formula & symmetry & case & theory & remark & result & lab value \\
\hline
SnS2 & Fd-3m & neutral sulfur-site vacancy, in the sulfur-rich limit, using a cell of 24 atoms & PET-OMAD-S (machine-learned potential) & - & formation energy E_f 1.65 eV & - \\
scheelite-type BaWO4 & - & - & MACE-MPA-0 (machine-learned potential) & - & volume 17.6 A^3/atom & - \\
AgAsO2 & C2 & (001) surface, 12.6 Å film & GGA-PBEsol & - & E_vac − E_CBM 2.95 eV & - \\
GaAl3P2As2 & Pm & substitutional silicon on the gallium site, 1 out of 4 & HSE & - & calculated largest energy gap near the Fermi level 1.722 eV; calculated gap between the highest occupied and lowest unoccupied levels 0.000 eV & - \\
BeZnO2 & I-42d & (110) facet, thickness t = 6.0 Å & LDA & - & E_vac − E_CBM 3.94 eV & - \\
Ge3Si3N8 & P-6 & substitutional sulfur on the nitrogen site (next to 3 Si), 1 out of 16 & SCAN & - & calculated largest energy gap near the Fermi level 2.997 eV; calculated gap between the highest occupied and lowest unoccupied levels 0.000 eV & - \\
Y2Sc2Si3 & P-6m2 & (11-20) facet, thickness t = 11.8 Å & r²SCAN & - & specific surface energy 1.09 J/m^2 & - \\
Ag4AuCuSn6 & R-3 & - & PET-OMAD-S (machine-learned potential) & - & modulus of rigidity (Hill average) 17.16 GPa; VRH Young's modulus 47.75 GPa; C11 87.89 GPa; C12 72.58 GPa; C13 53.87 GPa; C33 125.2 GPa & - \\
W3MoS8 & P-6m2 & substitutional vanadium on the molybdenum site, 1 out of 4 & SevenNet-l3i5+D3(BJ) (machine-learned potential) & - & ΔE_sub 0.05 eV & - \\
Na4Br3Cl & Pm-3m & - & GGA-PBEsol & - & calculated band gap 4.27 eV & - \\
Mg2HgZnO4 & Amm2 & neutral Zn vacancy, 32-atom cell, from the pure elements & GGA-PBE & - & formation energy E_f 5.22 eV & - \\
Cu2Al3 & P-3m1 & (10-10) surface, 3.6 Å film & LDA & - & workfunction 4.53 eV & - \\
Mo4S5Se3 & P3m1 & substitutional antimony on the sulfur site (site 5 of 5), 1 out of 15 & PBE+D3(BJ) & - & cell parameter a 3.208 Å; c-axis lattice parameter 24.69 Å; average nearest-neighbor distance at the 3-coordinate dopant site 2.745 Å; relative variation of the volume per atom 0.954 % & - \\
wurtzite BN & - & (10-10) facet, thickness t = 8.8 Å & r²SCAN & - & VBM depth below vacuum 6.57 eV & - \\
delafossite PdCoO2 & R-3m & - & GGA-PBEsol & - & cell parameter a 2.814 Å; c-axis lattice parameter 17.63 Å & a = 2.83, c = 17.743 Å (delafossite) \\
Ga5NP3As & Imm2 & (100) facet, thickness t = 5.6 Å & optB88-vdW & - & VBM depth below vacuum 5.12 eV & - \\
HfC & - & (110) film, about 14 Å thick, with Zr for the outermost Hf & GGA-PBE & doubtful & density of states N(E) averaged over approximately EF ± 0.2 eV 0.302 states/eV per atom & - \\
Ag2Cu2Al & R3m & (11-20) surface, 5.6 Å film & GGA-PBEsol & - & average nearest-neighbor distance 2.509 Å; film thickness (nucleus to nucleus) 4.339 Å; closest atom–atom distance 2.408 Å & - \\
AuGaAl & F-43m & - & GGA-PBE & - & cell parameter a 6.116 Å; crystal density 8.527 g cm⁻³; average nearest-neighbor distance 2.648 Å; closest atom–atom distance 2.648 Å & - \\
scheelite SrWO4 & I4_1/a & - & HSE & - & calculated largest energy gap near the Fermi level 5.858 eV; calculated gap between the highest occupied and lowest unoccupied levels 5.858 eV & - \\
VNbS4 & P-6m2 & - & LDA & - & density of states N(E) averaged over approximately EF ± 0.4 eV 0.648 states/eV per atom; degree of spin polarisation around EF -8.86 %; highest spin magnetic moment among all atomic sites 0.640 Bohr magnetons & - \\
In5GaSe6 & Cm & atomically thin sheet, 2-layer & HSE06@PBE & doubtful & VBM depth below vacuum 5.93 eV & - \\
PdNiAu2 & P4/mmm & (110) surface, 4.1 Å film & RPBE & doubtful: it includes the strain energy of another functional's geometry & specific surface energy 1.25 J/m^2 & - \\
PbSb2O6-type SrSb2O6 & - & neutral antimony-site vacancy, 27-atom supercell, referenced to the pure elements & RPBE & doubtful: it includes the strain energy of another functional's geometry & formation energy E_f 10.75 eV & - \\
beta-Sn3N4 & - & (0001) facet, thickness t = 3.4 Å & HSE06@PBE & - & calculated band gap 2.24 eV & bulk Sn3N4 (γ, spinel, Fd-3m): band gap = 1.6 eV (direct, approximate) \\
PbSiO4 & Pmn21 & (100) surface, 6.0 Å film & GGA-PBE & - & E_vac − E_CBM 7.02 eV & - \\
WMoSeTe3 & P3m1 & neutral antisite selenium on the molybdenum sublattice, 24-atom supercell, referenced to the pure elements & GGA-PBE & doubtful: it includes the strain energy of another functional's geometry & formation energy E_f 4.13 eV & - \\
BiSbTe3 & C2/m & atomically thin sheet, 2-layer & PBE0@PBE & - & VBM depth below vacuum 5.15 eV & - \\
beta-NaS & - & (11-20) facet, thickness t = 6.8 Å & HSE06@PBE & - & VBM depth below vacuum 4.83 eV & - \\
Cu2CoSnS4 & I-42m & - & r²SCAN & - & highest spin magnetic moment among all atomic sites 2.248 Bohr magnetons & - \\
TiGeO4 & Cmmm & (010) surface, 6.5 Å film & GGA-PBE & - & average nearest-neighbor distance 1.858 Å; film thickness (nucleus to nucleus) 6.023 Å; closest atom–atom distance 1.805 Å & - \\
Heusler TiRu2Al & Fm-3m & substitutional platinum on the ruthenium site, 1 out of 16 & GGA-PBEsol & - & ΔE_sub -1.49 eV & - \\